First-principles data

PBEsol run on CoNiGeSi (Pmm2) (remark: doubtful: the average over energy may be far from the value at the Fermi level itself, and can even change the other way) finished: electronic density of states near the Fermi level (within about 0.2 eV) = 0.510 states/eV per atom
PBEsol run on lead indium tantalate (Pb₂InTaO₆) (P4/mmm) (remark: doubtful: it includes the strain energy of another functional's geometry) finished: formation energy per atom = -1.82 eV atom⁻¹